Q: What does HSE06 give for diffusion of interstitial La in 3C-silicon carbide (q=+3)?
A: The E_mig for 3D diffusion is 3.27 eV.